DFT results

According to PBEsol, Co4AlInGaGe in Pmm2 has an energy of mixing from Co4AlIn2Ge and Co4AlGa2Ge in the Pmmm structure of 3.081 meV/atom, a Poisson's ratio (Hill average) of 0.308, a longitudinal speed of sound in a polycrystal of 5.633 km/s, a transverse speed of sound in a polycrystal of 2.970 km/s and an elastic Debye temperature of 427.5 K.

At the r2SCAN+SOC level, SrPdAuSi2 in I-4m2 (+2.4% uniaxial strain along [110]) shows a density of states within about 0.2 eV of the Fermi level of 0.408 states/eV per atom, an energy relative to the unstrained cell of 2.697 meV/atom and a uniaxial stress, positive in tension of 1.883 GPa.